Relaxed structures from a DFT study of the aqueous oxidation of the Si-Si bond of SiH(SiH3)2-SiH3 (a cluster model of silicon) by H2O2; no further explicit waters, one-step oxidation

They can include metastable forms and fragments. Learned potentials proposed many of the starting structures.

The reactants' complex (12 H, 2 O and 4 Si atoms, singlet), relaxed in B3LYP-D4 in a continuum of water:
18
pbc="F F F"
Si 0.589 -2.23 0.823
Si -0.258 -1.004 -0.991
Si 1.363 0.532 -1.711
Si -2.228 0.115 -0.38
O 0.305 2.848 1.674
O 0.63 1.618 2.341
H -0.436 -3.163 1.362
H 0.998 -1.298 1.906
H 1.778 -3.022 0.409
H -0.575 -1.942 -2.106
H 2.548 -0.174 -2.265
H 1.807 1.354 -0.553
H 0.821 1.442 -2.755
H -2.816 0.817 -1.552
H -1.939 1.126 0.671
H -3.236 -0.838 0.155
H -0.562 2.65 1.271
H 1.211 1.17 1.699

The products' complex (12 H, 2 O and 4 Si atoms, singlet), relaxed in B3LYP-D4 in a continuum of water:
18
pbc="F F F"
Si 2.457 -0.629 -0.368
Si 0.234 -0.144 -0.954
Si -0.155 2.165 -1.157
Si -2.063 -1.758 0.391
O -0.078 0.61 2.719
O -0.768 -0.731 0.254
H 2.828 0.088 0.879
H 3.364 -0.188 -1.461
H 2.635 -2.089 -0.151
H -0.116 -0.836 -2.227
H -1.571 2.431 -1.525
H 0.133 2.833 0.14
H 0.733 2.741 -2.201
H -2.356 -1.901 1.834
H -3.233 -1.188 -0.317
H -1.721 -3.074 -0.199
H -0.336 0.136 1.905
H 0.012 1.533 2.439
